Computed values

crystal, symmetry, system, theory, "F K-edge position E0 (first inflection, half core hole) [eV]", energy of the first F K-edge XANES peak in the half-core-hole approximation [eV], half-core-hole F K-edge XANES first-peak cross-section [Mb], half-core-hole (HCH) energy of the fluorine K-edge absorption maximum [eV]
SnB2O3F2, P31m, "element: F, hole: half", "r²SCAN, with half a hole", 688.2, 688.9, 0.443, 696.9